Y-doped wurtzite Al0.75Sc0.25N with Y on 4.17% of cation sites, 0 GPa, Al34Sc12Y2N48 quasirandom supercell, single configuration
functional: r2SCAN+rVV10
average Born effective charge of Al perpendicular to the c axis: 2.62 e
mean Z*zz of Al (z ∥ c): 2.72 e
average Born effective charge of Sc perpendicular to the c axis: 3.00 e
mean Z*zz of Sc (z ∥ c): 3.27 e
average Born effective charge of Y perpendicular to the c axis: 3.29 e
mean Z*zz of Y (z ∥ c): 3.37 e

wurtzite Al0.75Sc0.25N with Si on 8.33% of the cation sites and C on 8.33% of the anion sites, stress-free, one quasi-random Al32Sc12Si4C4N44 cell
functional: r2SCAN+rVV10
average Born effective charge of Al perpendicular to the c axis: 2.60 e
mean Z*zz of Al (z ∥ c): 2.74 e
average Born effective charge of Si perpendicular to the c axis: 3.01 e
mean Z*zz of Si (z ∥ c): 3.07 e
average Born effective charge of Sc perpendicular to the c axis: 3.07 e
mean Z*zz of Sc (z ∥ c): 3.34 e

wurtzite Al0.75Sc0.25N with La on 8.33% of the cation sites, (0001) film at 0% biaxial strain, one quasi-random Al32Sc12La4N48 cell
functional: r2SCAN+rVV10
average Born effective charge of Al perpendicular to the c axis: 2.64 e
mean Z*zz of Al (z ∥ c): 2.75 e
average Born effective charge of La perpendicular to the c axis: 3.81 e
mean Z*zz of La (z ∥ c): 3.82 e
average Born effective charge of Sc perpendicular to the c axis: 3.07 e
mean Z*zz of Sc (z ∥ c): 3.33 e